Computed values

bond scission of adsorbed CHCCHCO that gives CCCHCO* and H* on cobalt (0001); optB88-vdW//rev-vdW-DF2 (remark: the same calculation in rev-vdW-DF2 missed its lab check); activation barrier from the adsorbed reactant 1.06 eV; energy of the transition state relative to the gas-phase reactant -2.62 eV
dimerized Si0.5Ge0.5(100) (2×1) with one Cl adsorbed on every dimer atom, one impact of a neutral 25 eV Ar atom, normal incidence, impact parameters 1.58 Å to Cl (1.9 Å above the surface) and 1.82 Å to Si (2.5 Å below), slab at 0 K, depth measured from the topmost host atom, positive inward; r²SCAN molecular dynamics (remark: the total energy wasn't well conserved; one trajectory, not a mean); kinetic energy of the projectile (at 33.3 fs) 14.24 eV; kinetic energy of the projectile (at 41.2 fs) 13.77 eV; kinetic energy of the projectile (at 85.5 fs) 4.78 eV; kinetic energy of the projectile (at 190.2 fs) 3.39 eV; kinetic energy of the projectile (at 271.2 fs) 3.11 eV; kinetic energy of the projectile (at 352.2 fs) 3.45 eV
gaseous RhMeCl2⁺, doublet, cation of: dichloro(methyl)rhodium; ωB97X-D3(BJ) (remark: a ground state's spin is unsure); lowest Hirshfeld spin population on one Cl atom 0.10; highest Hirshfeld spin population on one Cl atom 0.22
gaseous CH2NH2, name: aminomethyl radical; PBE0-D3(BJ)//ωB97X-D3(BJ) (remark: this method's mean absolute error is over its lab check's limit; the ion is at best metastable); adiabatic electron affinity -0.71 eV
two-atom system of uncharged Ar and Rh in free space, head-on approach along the lowest potential curve found, at the stated c.m. energy; scalar-relativistic CCSD(T) (remark: not checked against measurements); distance of closest approach (at 1 eV) 2.056 Å; distance of closest approach (at 3 eV) 1.822 Å; distance of closest approach (at 10 eV) 1.566 Å; distance of closest approach (at 30 eV) 1.306 Å; distance of closest approach (at 100 eV) 1.026 Å; distance of closest approach (at 300 eV) 0.802 Å
underdense amorphous InGaZnO4 of density 5.53 g/cm³, O atom (bonded to 1 In, 2 Ga and 1 Zn at 1.83 to 2.46 Å), quenched structure 6, no defects; DFT-r2SCAN (remark: such values missed their lab check; a learned potential made the glass); quadrupole coupling C_Q of ¹⁷O 4.48 MHz; field-gradient asymmetry η 0.27
interstitial N in the subsurface of Ni/Si-terminated NiSi(111), axes b < a < c, 1.3 N atoms/nm², most stable site up to 2.15 Å deep; BEEF-vdW on rescaled rev-vdW-DF2 geometries (remark: the same calculation in rev-vdW-DF2 missed its lab check on pure metals); absorption energy (N taken from gaseous NH3 minus 3/2 H2, negative if exothermic) 1.80 eV; energy relative to N on the surface 1.60 eV
hexagonal Al3Ir in P6_3/mmc, No. 194, Ir randomly substituted for Al, concentration 8% on the aluminum sublattice, 6.2 per 100 sites overall, frozen ions, orientationally averaged; LDA + Kubo-Greenwood on PBEsol geometries (remark: not checked against measurements; the perfect host distorts too; many defects may have changed form on relaxing); residual resistivity 168 μΩ cm; residual resistivity per defect concentration 27 μΩ cm per % of sites
diamond cubic Si in Fd-3m, No. 227, substitutional Er dopant (ErSi), charge state -1, off-center Er, free-carrier scattering neglected, defect concentration 1×10²⁰ cm⁻³; PBEsol (partly with r²SCAN force constants) + T-matrix and Boltzmann transport (remark: the same calculation in r2SCAN missed its lab check on dopants that give free carriers; from a small supercell, whose images affect the defect strongly; rough, as it relaxed to another structure than r2SCAN's; that move may be an artifact of one k-point; rough, as its distortion may be an artifact of one k-point); lattice thermal conductivity at 200 K 39.2 W/(m K); lattice thermal conductivity at 400 K 25.9 W/(m K); lattice thermal conductivity at 600 K 20.1 W/(m K)
hexagonal Si3N4 in P6_3/m, No. 176, brittle cleavage parallel to the (11-20) crystallographic plane, β-Si3N4 type, cleavage through an atomic plane, leaving some of its atoms on each face, N termination on both faces; DFT-r2SCAN (remark: not checked against measurements; this cut was chosen for its relaxed work, and a flat one may break fewer bonds); rigid work of separation (both faces together, unrelaxed) 7.78 J/m²; peak traction (in rigid separation) 60.0 GPa; opening at the peak traction 0.45 Å; rigid work of separation per broken bond 4.65 eV
bare Ru(0001), reaction Ti(NMe2)4 → C8H23N4Ti* + H* (by C-H scission; Ti(NMe2)4 = tetrakis(dimethylamido)titanium) at a full inhibitor layer of butanethiol (bound by BuSH → C4H9S* + ½ H2; 5.7 per nm²), less one molecule per cell,, 1.57 nm² cell; rev-vdW-DF2//r²SCAN+rVV10 (remark: not checked against measurements; a product has no bond to the surface, and might desorb); reaction energy (from the separated reactants to the adsorbed products) 0.53 eV
monoclinic HfO2 in P2_1/c, No. 14, Sn atom occupying a Hf lattice site (SnHf), lowest-energy configuration for each charge state; DFT-HSE06 (remark: not checked against measurements); transition level above the valence band top at a hydrostatic volume change of -1.5% (0/-2) 4.690 eV; transition level above the valence band top at a hydrostatic volume change of +1.5% (0/-2) 4.397 eV; transition level above the valence band top at +2% biaxial strain in the (001) plane (0/-2) 4.227 eV; transition level above the valence band top at -1% strain under uniaxial stress along [100] (0/-2) 4.620 eV; transition level above the valence band top at +1% strain under uniaxial stress along [100] (0/-2) 4.453 eV
the reaction CH2NH* → CH2N* + H* on Al/Co-terminated CoAl(110); optB88-vdW//rev-vdW-DF2 (remark: the same calculation in rev-vdW-DF2 missed its lab check); activation barrier from the adsorbed reactant 0.61 eV; energy of the transition state relative to the gas-phase reactant -1.27 eV
polar orthorhombic (Pca21) Hf0.5Zr0.5O2 with Al on 6.25% of the cation sites and compensating vacancies on 1.56% of the O sites, 0 GPa, Hf15Zr15Al2O63 quasirandom supercell, single configuration, single domain, 1-axis on the long axis, 3-axis on the polarization vector as defined from cubic fluorite; DFT-PBEsol (remark: not checked against measurements); elastic constant C11 315 GPa; elastic constant C22 374 GPa; elastic constant C33 380 GPa; elastic constant C23 128 GPa; elastic constant C13 97 GPa; elastic constant C12 126 GPa
dissociative electron capture by gaseous WF5(OH) to give WF4(OH) + F⁻; B2GP-PLYP-D3(BJ)//ωB97X-D3(BJ) (remark: not checked against measurements); thermochemical threshold energy at 0 K 1.47 eV
adsorbed H2O on clean InP(110), coverage 0.68 × 10¹⁴ cm⁻², molecular state; rev-vdW-DF2//r²SCAN+rVV10 (remark: the same calculation in r2SCAN+rVV10 missed its lab check); adsorption energy (negative if bound) -0.84 eV
gas-phase reaction SiBr2(CH3)2 → SiBr(CH3)2 + Br; ωB97M-V//PBE0-D3(BJ) (remark: not checked against measurements); reaction enthalpy at 298 K 402.6 kJ/mol
zircon-type HfSiO4, In atom occupying a Si lattice site (InSi), dopant-favourable growth limit, (Δμ_In, Δμ_Si) = (-2.98, -7.1) eV with respect to the elements; r²SCAN with HSE06 band edges (remark: not converged with the cell's size; not checked against measurements); formation energy with Fermi level at valence band top (charge +2) 2.40 eV; formation energy with Fermi level at valence band top (charge -1) 6.00 eV; formation energy with Fermi level at valence band top (charge -2) 12.80 eV; formation energy with Fermi level at valence band top (charge -3) 17.94 eV; formation energy with Fermi level in mid gap 2.37 eV
Rh(CH3)F5* dissociation into RhF5* and CH3* on Rh(111); harmonic transition-state theory on RPBE//rev-vdW-DF2 (remark: a much lower path may exist); log10 of the forward rate constant in s⁻¹ (200 °C) -5.8; log10 of the forward rate constant in s⁻¹ (300 °C) -2.7; log10 of the forward rate constant in s⁻¹ (400 °C) -0.6; log10 of the backward rate constant in s⁻¹ (300 °C, per site at unit coverages) -0.8
electron-impact ion-pair formation from gas-phase MnO2 giving MnO⁺ and O⁻; ωB97M-V//ωB97X-D3(BJ) (remark: not checked against measurements; unsure, as CCSD(T) disagrees; spin-contaminated); thermochemical threshold energy at 0 K 10.88 eV
a-SiO2 (4.1 OH/nm²), reaction O-H* + HfCp2Me2 → O-Hf(C5H5)2Me* + CH4 (HfCp2Me2 = bis(cyclopentadienyl)dimethylhafnium), 1.45 nm² supercell; ωB97M-V//r²SCAN+rVV10 (remark: not checked against measurements; one patch of a glass that a learned potential made; the slab has a lower form); reaction energy (from the separated reactants to the adsorbed products) -2.77 eV; reaction energy (from the separated reactants to the separated products) -2.59 eV; desorption energy of the gaseous product 0.18 eV
a-Si4O5N2, reaction Si-O + HF → Si-F + H-O of one molecule with one Si-O bond, r(Si–O) = 1.65 Å, θ(Si–O–Si) = 91°, one bond selected for low E_product, attacked Si CN = 2 (O) + 2 (N), leaving O CN = 2 (Si); PBE0-D3(BJ) on r²SCAN+rVV10 geometries (remark: barely checked against measurements; a learned potential made the glass; probably about 0.2 eV too low, to judge by coupled cluster on molecules; the attacked bond doesn't fully break); transition-state energy (relative to the free gas and the empty glass) 0.44 eV; activation barrier (from the molecule's lowest state beside the bond) 0.46 eV
hexagonal LaNiIn in P-62m, No. 189, r2SCAN-optimized geometry; DFT-HSE06; ballistic conductance per area (across the (0001) plane) 0.583 ×10¹⁵ S/m²; ballistic conductance per area (across the (10-10) plane) 0.338 ×10¹⁵ S/m²; ballistic conductance per area (across the (11-20) plane) 0.335 ×10¹⁵ S/m²; ballistic conductance per area (across the (10-11) plane) 0.545 ×10¹⁵ S/m²
amorphous multicomponent oxide with In, Ga and Zn cations in a mole ratio of 3:1:2, O atom (bonded to 2 In and 1 Zn; 2.67 Å from the defect) at an O vacancy holding one H (charge -1; as H on metal; the missing O was bonded to 4 In; nearest metals In at 1.9 Å, In at 2.0 Å, In at 2.3 Å, In at 2.3 Å and Ga at 3.5 Å); DFT-r2SCAN (remark: such values missed their lab check; a learned potential made the glass; metals trap two of the electrons, and in HSE06 such forms are almost never as stable as charge +1); quadrupole coupling C_Q of ¹⁷O 5.58 MHz; field-gradient asymmetry η 0.32
gaseous Rh(NO), name: nitrosylrhodium; binary-encounter-Bethe (BEB) theory on Hartree-Fock orbitals with an ωB97M-V threshold (remark: not checked against measurements; its ionization threshold is unsure; Hartree-Fock's electronic state may differ from DFT's); peak total electron-impact ionization cross section 9.33 Å²; electron energy at the peak of the ionization cross section 82 eV
α-GaN, K atom occupying a Ga lattice site (KGa), total magnetic moment 0 μB for q = +2 and 1 μB for q = +1; DFT-HSE06 (remark: the spin is unsure; may be a broken-symmetry spin state; such values missed their lab check); emission width at 0 K (electron capture at charge +2) 0.29 eV
hydroxylated (0001) surface of wurtzite ZnO with 5.6 bridging OH groups per nm², Cl atom (in AlCl2; bonded to Al) of the adsorbed product of the step O-H* + AlCl3 → O-AlCl2* + HCl, surface coverage 0.92 nm⁻²; PBEsol ΔSCF on r²SCAN+rVV10 geometries (remark: its lab check passed, but had no case like this; the slab has an unscreened polarization field; the slab's own field lowers the top's lines by roughly 0.2 eV against the substrate's; the product may have lower forms); core-level Cl 2p3/2 binding energy (from the vacuum level of the adsorbate-free surface, calibrated to one measured line) 202.45 eV
zinc-blende AlP in F-43m, No. 216, F atom occupying a P lattice site (FP), q = +2, F displaced from the lattice site after relaxation; DFT-PBEsol; distance from F to Al (the 2 nearest Al among the neighbors of F and of its starting site) 1.92 Å; stretching force constant between F and Al (the 2 nearest Al among the neighbors of F and of its starting site) 2.5 eV/Å²; distance from F to Al (the 3rd to 4th nearest Al among the neighbors of F and of its starting site) 3.47 Å; stretching force constant between F and Al (the 3rd to 4th nearest Al among the neighbors of F and of its starting site) -0.4 eV/Å²
B2* cracking to 2 atomic B* on a RhAl(110) slab with an Al/Rh mixed termination; optB88-vdW//rev-vdW-DF2 (remark: not checked against measurements); reaction energy (each species adsorbed separately) -0.41 eV
gas-phase reaction HfMe4 + H2O → HfMe3(OH) + CH4; PBE0-D3(BJ) (remark: not checked against measurements; a structure keeps a stray imaginary mode; the reactants first form a complex; the barrier from the reactants' complex may be much higher); activation enthalpy at 298 K (one step, from separated reactants) -12.7 kJ/mol; activation entropy at 298 K and 1 bar (one step, from separated reactants) -147 J/(mol K)
thermal ALD of CuAl2 on Al-terminated θ-CuAl2(001) from [Cu(iPr-amd)]2, then Al(C2H5)3, doses: 10 Pa for 2 s then 100 Pa for 10 s, with 5 s purges, iPr-amd: N,N'-diisopropylacetamidinate; a mean-field microkinetic model on RPBE//rev-vdW-DF2 (worse than guessing on published processes) (remark: this model missed its lab check; the precursor already loosens a ligand as it lands; the model has no sink for the precursor's carbon, so any that stays limits growth; saturation is unsure, as dense layers rebuild the surface; no growth of CuAl2, with solid AlN favoured; that may be false, as this functional puts deposition too far uphill); net Al growth per cycle (100 °C) 0.00 atoms/nm²; net Cu growth per cycle (100 °C) 0.00 atoms/nm²
cubic BN in F-43m, No. 216; DFT-PBEsol; lattice constant a 3.606 Å [experimental value: a = 3.615 Å (cubic (fcc))]